Simulation summary

Formula; Case; Method; Remark; ¹³⁹La Fermi contact hyperfine coupling [MHz]; b(¹³⁹La) (A∥ = a_iso + 2b) [MHz]
hexagonal lanthanum sesquioxide; Y_La–Y_La center, charge -1, spin 1/2, about C1 symmetry, nucleus: La with 7 O at 2.31 to 2.74 Å, 3.97 Å from the atom with the most spin; hybrid DFT (HSE06); "the defect's images may have set the spin's place; the isotropic part lacks core polarization"; 15.4; 0.36